DFT results

At the transition-state theory on rev-vdW-DF2//r²SCAN+rVV10 level, aniline adsorbed on (101) surface of α-cristobalite SiO2 with 4.9 Si–H bonds per nm² (slab cell with a surface area of 1.63 nm²) (remark: not checked against measurements) shows a log10 of the rate coefficient for molecular desorption in s⁻¹ at 150 °C of 12.9.

At the transition-state theory on rev-vdW-DF2//r²SCAN+rVV10 level, tetrakis(dimethylamido)hafnium adsorbed on a full inhibitor layer of butanoic acid (bound by nPrCOOH + NH2* → C4H7O2* + NH3; 4.3 per nm²) on a-Si3N4 with an areal density of 4.3 per nm² for NH2 and 4.3 per nm² for NH (slab cell with a surface area of 1.16 nm²) (remark: not checked against measurements; one patch of a glass that a learned potential made; the slab has a lower form; with estimated vibrations) shows a log10 of the rate coefficient for molecular desorption in s⁻¹ at 150 °C of 12.3.

At the transition-state theory on r²SCAN+rVV10 level, tricarbonyl(trimethylenemethane)ruthenium adsorbed on a full inhibitor layer of methanethiol (bound by MeSH → CH3S* + ½ H2; 6.1 per nm²) on Cu(111) (clean surface) (slab cell with a surface area of 1.48 nm²) (remark: not checked against measurements; with estimated vibrations) shows a log10 of the rate coefficient for molecular desorption in s⁻¹ at 150 °C of 12.9.

At the transition-state theory on rev-vdW-DF2//r²SCAN+rVV10 level, (diisopropylamino)silane adsorbed on a full inhibitor layer of butanethiol (bound by BuSH → C4H9S* + ½ H2; 5.7 per nm²), less one molecule per cell, on Ru(0001) (clean surface) (slab cell with a surface area of 1.57 nm²) (remark: not checked against measurements; with estimated vibrations) shows a log10 of the rate coefficient for molecular desorption in s⁻¹ at 150 °C of 12.9.